{"compound": "AuAg4Zn4", "space_group": "I4/mmm, tetragonal", "method": "AM05", "average DOS within approximately ±0.2 eV of the Fermi level [states/eV per atom]": 0.271}
{"compound": "Rh5In6", "space_group": "Immm", "system": "(001) surface, 13.6 Å film", "method": "r2SCAN+SOC", "remark": "doubtful: it includes the strain energy of another functional's geometry", "surface energy γ [J m⁻²]": 1.12}
{"compound": "Ba2AgO3", "space_group": "Immm", "method": "DFT-PBEsol", "average DOS within approximately ±0.4 eV of the Fermi level [states/eV per atom]": 0.114}
{"compound": "ScTi15Ni8", "space_group": "R-3m, rhombohedral", "method": "DFT-r2SCAN", "average DOS within approximately ±0.4 eV of the Fermi level [states/eV per atom]": 1.143}
{"compound": "YPtAg", "system": "(010)-oriented film, about 14 Å thick, orientation given in the ordered crystal's axes, with neodymium in place of the outermost yttrium", "method": "DFT-r2SCAN", "remark": "doubtful: the cell isn't fully relaxed", "theoretical energy gap [eV]": 0.00}
{"compound": "CaRu2O6", "space_group": "P-31m, trigonal", "system": "neutral antisite Ca on the Ru sublattice, periodic cell with 27 atoms", "method": "r2SCAN+D3(BJ)-ATM", "remark": "doubtful: the cells may be in different spin or electronic states, so their differences needn't come from the stated change", "theoretical HOMO-LUMO gap [eV]": 0.000}
{"compound": "WTi3C4", "space_group": "I4/mmm, tetragonal", "system": "(100)-oriented surface, d_slab = 4.3 Å", "method": "DFT-HSE06", "remark": "doubtful", "average DOS within approximately ±0.2 eV of the Fermi level [states/eV per atom]": 0.262}
{"compound": "LaPt3Al2", "space_group": "P6/mmm, hexagonal", "system": "neutral vacancy on the La sublattice, periodic cell with 36 atoms", "method": "DFT-PBEsol", "average DOS within approximately ±0.4 eV of the Fermi level [states/eV per atom]": 0.375}
{"compound": "Pt2Si", "space_group": "I4/mmm", "system": "Mg substituting for Si, 1 in 8", "method": "optB86b-vdW", "remark": "doubtful: it includes the strain energy of another functional's geometry", "substitution energy [eV]": 0.48}
{"compound": "Sc3SiN", "system": "(100)-oriented film, about 9 Å thick, orientation given in the ordered crystal's axes, with indium in place of the outermost scandium", "method": "DFT-HSE06", "work function φ [eV]": 3.85}
{"compound": "Sc3CoAu2", "space_group": "P4/mmm, tetragonal", "system": "Zr incorporated on the Sc sublattice (13-fold site), 1 out of 12", "method": "DFT-HSE06", "remark": "doubtful", "total magnetic moment per cell [Bohr magnetons]": 2.899}
{"compound": "ordered Cs0.375Na0.625Te", "space_group": "Cm, monoclinic", "method": "vdW-DF-cx", "remark": "doubtful: it includes the strain energy of another functional's geometry", "enthalpy of formation [eV per atom]": -0.81}
{"compound": "HfZr4Ti2N7", "space_group": "R3m, rhombohedral", "system": "C incorporated on the N sublattice (site 2 of 7), x_C = 4.76%", "method": "DFT-r2SCAN", "unit-cell edge length a [Å]": 3.180, "c [Å]": 54.31, "mean dopant–neighbour distance over the 6 closest atoms [Å]": 2.262, "ΔV/V (per-atom volumes) [%]": 0.439}
{"compound": "In2Al4As3Sb3", "space_group": "Cm, monoclinic", "system": "Ga incorporated on the Al sublattice (site 1 of 4), x_Ga = 6.25%", "method": "DFT-HSE06", "unit-cell edge length a [Å]": 22.30, "lattice constant b [Å]": 4.280, "c [Å]": 7.419, "mean dopant–neighbour distance over the 4 closest atoms [Å]": 2.569, "ΔV/V (per-atom volumes) [%]": 0.016}
{"compound": "TiAu3Zn3", "space_group": "R-3, rhombohedral", "method": "DFT (LDA)", "average DOS within approximately ±0.4 eV of the Fermi level [states/eV per atom]": 0.603, "largest on-site spin moment [Bohr magnetons]": 0.000}
{"compound": "PdAuAg", "space_group": "C2, monoclinic", "system": "(100)-oriented surface, d_slab = 4.6 Å", "method": "DFT-r2SCAN", "surface energy γ [J m⁻²]": 1.16}